Calculated properties

Q: What does one-shot HSE06 on r2SCAN+rVV10 orbitals and geometries give for a free-standing (101) film of 6 cation layers cut from tetragonal (P42/nmc) HfO2 (indexed on a 3.6 × 3.6 × 5.2 Å cell, bare, doped with 1 Al for Hf and 1 interstitial H per 45 Å² cell, dopants in the second cation layer) (remark: not checked against measurements; the doped film is only metastable; the k-mesh can miss a band edge)?
A: The ionisation energy at the face closer to the dopants is 7.69 eV, the ionisation energy of the far face is 7.91 eV, the E_vac − E_CBM at the surface near the dopants is 1.89 eV, the χ (surface far from the dopants) is 2.11 eV and the calculated energy gap (counting any surface states) is 5.80 eV.

Task: estimate the PBE0-D3(BJ)//ωB97X-D3(BJ) result for gaseous BH2I (name: iodoborane).
Answer: vertical ionisation energy (VIE) 9.82 eV and adiabatic ionization potential 9.77 eV

Q: What does RPBE-D3//r2SCAN+rVV10 give for acetylacetone (enol) adsorbed on hydroxylated bixbyite Y2O3(111), with 3.1 bridging OH per nm² (coverage 0.52 per nm², intact) (remark: not checked against measurements; at best metastable, as a reacted form is lower in r2SCAN+rVV10)?
A: The electronic adsorption energy ΔE_ads, exothermic negative is -0.88 eV.

Task: estimate the r2SCAN+rVV10 result for W(NtBu)2(NMe2)2 adsorbed on amorphous InGaZnO4 with 6.9 OH per nm² (coverage 0.43 per nm², intact) (remark: not checked against measurements; partly dissociated, with a bond stretched by over 18%; one small patch, and a learned potential made the glass; the surface is metastable, as it has a lower form; a bond of the surface opens).
Answer: electronic adsorption energy ΔE_ads, exothermic negative -2.20 eV

Q: What does HSE06 ΔSCF give for an O atom (bonded to 1 H at 0.98 Å and 2 Zn at 1.93 to 1.97 Å; bonded to the added H; 1.2 Å into the amorphous InGaZn4O7 from the interface) at Si on Zn's site with added H (charge +1; 2.6 Å into the amorphous InGaZn4O7 from the interface) in a stack of amorphous InGaZn4O7 capped with amorphous Al2O3 (remark: atoms' shifts narrowly missed their lab check; one small model of the interface; includes a wider rearrangement of the stack)?
A: The O 1s BE shift vs. the same atom without the defect is 1.76 eV.

Task: estimate the a collision-limit estimate on ωB97M-V//PBE0-D3(BJ) with Lindemann falloff result for the gas-phase reaction cyclo[CH(SiI3)CHCHCHCH] → Cp + SiI3 (remark: not checked against measurements).
Answer: upper bound on the rate constant as log10(k/s⁻¹), 300 °C, 100 Pa N2 -5.8

Task: estimate the r²SCAN result for an O atom (bonded to 2 In and 1 Ga; to 3 In and 1 Ga without the defect; 2.20 Å from the defect) at an O vacancy (charge +2; the missing O was bonded to 3 In; nearest metals In at 2.3 Å, In at 2.5 Å, In at 2.7 Å, Ga at 3.3 Å and Ga at 3.9 Å) in amorphous In-Ga-Zn-O (In:Ga:Zn = 1:2:1) (remark: not checked against measurements; a learned potential made the glass; without the cell's charged background, about 0.2 eV higher per unit of positive charge; with the core hole its sign may differ).
Answer: initial-state O 1s binding energy relative to the average for oxygen in the defect-free film 0.42 eV and initial-state oxygen 1s core-electron binding energy minus that of the same atom without the defect 0.51 eV

Q: What does HSE06 ΔSCF on r2SCAN+rVV10 geometries give for an N atom (in a molecule with no bond to the surface; bonded to N and C; accepting an H bond from O) of intact adsorbed benzotriazole on low-cristobalite SiO2 (101) facet terminated by single silanols at 4.9/nm² (coverage 0.61 per nm²) (remark: not checked against measurements)?
A: The core-level N 1s binding-energy shift (relative to N bonded to N and C in gaseous benzotriazole) is 0.28 eV.

Task: estimate the HSE06 result for a vacant In site (Va_In) in c-In2O3 (charge +2, spin 3/2, on the In site with 6 O at a mean 2.19 Å, about C2 symmetry, nucleus: In with 6 O at 2.12 to 2.47 Å, 4.16 Å from the atom with the most spin, mean of 2 alike) (remark: a lower, rearranged state exists; the state is in doubt; the ground state is unsure; the isotropic part lacks core polarization).
Answer: isotropic hyperfine coupling constant a_iso for ¹¹⁵In -10.7 MHz and ¹¹⁵In dipolar hyperfine coupling T (A∥ = A_iso + 2T) 0.25 MHz

Q: What does a collision-limit estimate on PBE0-D3(BJ) give for the gas-phase reaction Co(hfac)2 → Co(hfac) + hfac (hfac: hexafluoroacetylacetonato) (remark: not checked against measurements)?
A: The log10(k∞,max/s⁻¹) at 200 °C is -28.7, the log10(k∞,max/s⁻¹) at 300 °C is -19.9 and the log10(k∞,max/s⁻¹) at 400 °C is -13.8.

Q: What does r2SCAN-D4//ωB97X-D3(BJ) give for gaseous HCl (name: hydrogen chloride) (remark: not checked against measurements; the ion is at best metastable)?
A: The AEA (anion consists of loosely bound fragments) is -0.40 eV and the vertical electron detachment energy of the weakly bound anionic fragment complex is 2.33 eV.

Task: estimate the B3LYP-D4/C-PCM with 12 explicit outer waters result for [Cu(C6H15NO3)(H2O)]⁺ dissolved in water (roughly tetrahedral, singlet, ligand bound by 2 alcohol OH and 1 amine N, protonated at alcohol O and coordinated alcohol O ×2; ligand, in any protonation state: triethanolamine).
Answer: average bond distance between Cu and the amine N of the ligand 2.078 Å, mean bond length from Cu to the ligand's alcohol OH 2.358 Å, mean Cu–O(aqua) distance 2.032 Å, number of hydrogen bonds donated to outer-sphere water molecules 5 and no. of H-bonds accepted from outer H₂O 4